Calculated properties

Task: estimate the LAK on r2SCAN geometries result for an In atom (bonded to 5 O; 2.74 Å from the defect) at an O vacancy holding one H (charge +1; as H on metal; the missing O was bonded to 1 In, 1 Ga and 1 Zn; nearest metals Zn at 1.8 Å, Ga at 2.0 Å, In at 2.7 Å, Zn at 3.3 Å and Zn at 3.4 Å) in amorphous phase of In-Ga-Zn-O with 5:1:6 cation stoichiometry (remark: such values missed their lab check, which had only other elements; a learned potential made the glass).
Answer: ¹¹⁵In nuclear quadrupole coupling constant (C_Q) 239 MHz

Q: What does r2SCAN give for Mg at the Σ13 (510)[001] STGB in fcc Cu (1 solute atom per 0.98 nm²) (remark: not checked against measurements)?
A: The surface segregation energy from a substitutional site in bulk Cu, solute left at its as-cleaved site (negative if bound) is -0.80 eV.

Q: What does binary-encounter-Bethe (BEB) theory on Hartree-Fock orbitals with an ωB97M-V threshold give for gaseous RuMeCl3 (name: trichloro(methyl)ruthenium) (remark: not checked against measurements; Hartree-Fock's electronic state may differ from DFT's; a ground state's spin is unsure)?
A: The Maxwellian electron-impact ionization rate coefficient at T_e = 2 eV is 4.1e-16 m³/s, the Maxwellian electron-impact ionization rate coefficient at T_e = 3 eV is 3.3e-15 m³/s, the Maxwellian electron-impact ionization rate coefficient at T_e = 5 eV is 2.1e-14 m³/s and the Maxwellian electron-impact ionization rate coefficient at T_e = 10 eV is 1.1e-13 m³/s.

Task: estimate the LAK on r2SCAN geometries result for an O atom (bonded to 3 In and 1 Ga; 3.47 Å from the defect) at interstitial H (charge -1; as H on metal; nearest metals In at 1.8 Å, In at 2.1 Å, In at 2.9 Å, In at 2.9 Å and In at 3.2 Å) in amorphous phase of In-Ga-Zn-O with 10:1:1 cation stoichiometry (remark: such values missed their lab check; a learned potential made the glass; usually not the lowest form at this charge).
Answer: ¹⁷O quadrupole coupling constant (C_Q) 2.81 MHz

Q: What does RPBE at r2SCAN's lattice give for a carbon–hydrogen defect pair (C_O–H_i) in monoclinic HfO2 (charge +3, at a 3-fold site of O, C1 symmetry, local vibrational mode: the 2nd highest of 5, a bend or wag of H across its bond to C)?
A: The vibrational frequency in the harmonic approximation is 1253 cm-1.

Q: What does rev-vdW-DF2 give for SiI3 adsorbed on Co/Si-terminated CoSi(100) (remark: some starts fell apart, so it may be short-lived)?
A: The shortest I–Co bond length between adsorbate and surface is 2.60 Å, the shortest Si–Co bond length between adsorbate and surface is 2.18 Å and the longest iodine-silicon bond length in the adsorbate is 2.84 Å.

Task: estimate the rev-vdW-DF2 result for Mo(cyclo[CCHCHCHCH]) adsorbed on Mo(321).
Answer: net QTAIM charge on the adsorbate -1.26 e, ΔΦ upon adsorption (1 adsorbate per 1.11 nm²) -0.40 eV and maximum harmonic vibrational wavenumber of the adsorbate 3060 cm-1

Q: What does r2SCAN+rVV10 give for the reaction P=O + H2O → P(OH)-OH of one molecule with one P=O bond in phosphorus-doped oxide (PSG) with 1 P per 8 Si (Si32P4O74 cell) (at one 1.45 Å bond picked for a low transition state and for a low product, with the attacked P bonded to 4 O, and the double bond's O to 1 P, before the molecule comes) (remark: the glass is a bond-switching model)?
A: The QTAIM charge of the attacked P center is 3.76 e and the AIM charge on the O of the double bond is -1.44 e.

Q: What does r2SCAN+rVV10 give for SiH2 on an unpassivated Si(100) wafer surface, p(2×2) with buckled dimers (undissociated, 0.85 molecules/nm²)?
A: The net atoms-in-molecules (Bader) charge on the adsorbate is 0.13 e and the adsorption-induced vacuum level shift is -0.24 eV.

Task: estimate the rev-vdW-DF2 result for the band of the symmetric Si-C stretch of CH3 bonded to Si (one mode per cell) at the reacting site after the step Si-H* + SiMe3(NMe2) → Si-SiMe3* + HNMe2 on H/4H-SiC(0001) (1 ML, Si on-top sites) (simulation cell of 1.0 nm²) (remark: the product may have lower forms).
Answer: mean bond length ⟨r⟩ of the stretching bonds 1.894 Å

Task: estimate the transition-state theory on ωB97M-V//PBE0-D3(BJ) result for the gas-phase reaction SeHI → Se + HI (remark: not checked against measurements; the products need a change of spin).
Answer: base-10 logarithm of the high-pressure limiting rate constant (in s⁻¹) at 200 °C -11.0, base-10 logarithm of the high-pressure limiting rate constant (in s⁻¹) at 300 °C -6.7 and base-10 logarithm of the high-pressure limiting rate constant (in s⁻¹) at 400 °C -3.7

Task: estimate the r2SCAN+rVV10 result for the reaction Si-O + NH3 → Si-NH2 + H-O of one molecule with one Si-O bond in non-crystalline MgSiO3 (at the saddle point for breaking a typical 1.63 Å bond between the Si under attack (4 O neighbors) and the leaving O (2 Si neighbors, bond angle 125°)) (remark: a learned potential made the glass; other bonds change too).
Answer: QTAIM charge of the attacked Si center 3.18 e, Bader charge q(O) of the leaving atom -1.54 e, q_Bader(N of the molecule) -1.62 e and transferred-H Bader charge 0.64 e

Task: estimate the ωB97X-D3(BJ) result for gaseous Zn(OH)(acac)⁻ (doublet, anion of: (acetylacetonato)(hydroxo)zinc).
Answer: smallest zinc–oxygen internuclear separation (central atom to ligand) 1.859 Å, longest Zn–O distance from the central atom to a ligand 1.909 Å, minimum bond angle θ(O–Zn–O) 105 degrees and maximum O–Zn–O valence angle 130 degrees

Task: estimate the rev-vdW-DF2 result for MoO2Cl2 on the TiN(111) surface with a full monolayer of O substituting for the next N layer (undissociated, 1.08 molecules/nm²) (remark: an idealized termination; a bond of the surface opens).
Answer: shortest bond from adsorbate O to surface Ti 1.87 Å

Task: estimate the CCSD(T)//ωB97X-D3(BJ) result for the gas-phase dissociation AlBr3(SMe2) → AlBr2(SMe2) + Br (remark: not checked against measurements).
Answer: bond cleavage energy at 0 K 4.48 eV

Task: estimate the r2SCAN with semicore states result for a Zn atom (bonded to 4 O at 1.82 to 2.04 Å) in a-InGaZnO4 at a low density of 4.75 g/cm³ (quenched structure 5, no defects) (remark: such values missed their lab check; a learned potential made the glass).
Answer: ⁶⁷Zn quadrupole coupling C_Q (eQV_zz/h) -29.2 MHz

Task: estimate the HSE06 on r2SCAN geometries result for an O atom (bonded to 2 In, 1 Ga and 1 Zn; 3.81 Å from the defect) at interstitial H (charge -1; as a hydroxyl; nearest metals Zn at 2.4 Å, In at 2.5 Å, In at 2.6 Å, In at 2.9 Å and In at 3.1 Å) in amorphous phase of In-Ga-Zn-O with 5:1:3 cation stoichiometry (remark: such values missed their lab check; a learned potential made the glass; it may ionize in a larger cell; metals trap two of the electrons, and in HSE06 such forms are almost never as stable as charge +1; includes a lasting rearrangement of the glass).
Answer: ¹⁷O quadrupole coupling constant (C_Q) 0.71 MHz

Task: estimate the r2SCAN with HSE06 band edges result for a magnesium interstitial (Mg_i) in alpha-quartz GeO2 (atoms exchanged with reservoirs of the pure elements) (remark: a lower state may be missing; not checked against measurements).
Answer: defect formation energy with E_F halfway between the VBM and CBM -3.80 eV and lowest-formation-energy charge state at midgap 2 e

Q: What does r2SCAN give for H_i defect in amorphous In-Ga oxide, cation ratio In:Ga = 1:1 (q = -1, H–Ga = 1.71 and 2.00 Å, nearest O at 2.36 Å from H) (remark: a learned potential made the glass; this method's wavenumbers just missed their lab check)?
A: The maximum harmonic vibrational wavenumber of H is 1444 cm-1 and the Q_B(H) is -0.51 e.

Q: What does CCSD(T)//ωB97X-D3(BJ) give for the appearance of Cl⁺ from gaseous LaCl2(NCO) under electron impact (co-products: LaCl(NCO) + 2 e⁻) (remark: not checked against measurements)?
A: The thermodynamic threshold (T = 0 K) is 18.19 eV.

Task: estimate the HSE06 ΔSCF on r2SCAN+rVV10 geometries result for a C atom (bonded to H, N and 2 C; one of 2 alike) of intact adsorbed SiH3(NiPr2) on clean (100) surface of MgO (adsorption density 0.71 nm⁻²) (remark: not checked against measurements).
Answer: core-level C 1s binding-energy shift (relative to C bonded to H, N and 2 C in gaseous SiH3(NiPr2)) -1.61 eV

Task: estimate the PBE0-D3(BJ) result for the gas-phase reaction BiH2(NHMe) → BiH + MeNH2 (remark: not checked against measurements; spin-orbit coupling is treated only roughly).
Answer: ΔH(298 K) of reaction -18.7 kJ/mol and ΔS(298 K, 1 bar) for the reaction 129 J/(mol K)

Task: estimate the HSE06-D3(BJ)//r2SCAN+rVV10 result for the reaction BH* → B* + H* (decomposition of an adsorbed fragment; the group's H moves to a surface Si atom that is two bonds from its site) bridging the two atoms of one dimer (Si and Si) on otherwise clean Si0.5Ge0.5(001)-2×1, strained to the lattice of Si (−2.0%) (2.36 nm² cell) (remark: r2SCAN+rVV10 missed its lab check on barriers; one random arrangement of the alloy).
Answer: activation energy E_a 1.78 eV and reverse barrier 1.12 eV

Task: estimate the r2SCAN+rVV10 result for H2 adsorbed on a full inhibitor layer of butanethiol (bound by BuSH + OH* → C4H9S* + H2O; 3.1 per nm²) on a-Ta2O5 (4.7 OH/nm²) (supercell area of 1.27 nm²) (remark: this method missed its lab check on layers' densities and losses; one patch of a glass that a learned potential made; the slab has a lower form).
Answer: energy change on adsorption of the intact molecule (negative if bound) -0.06 eV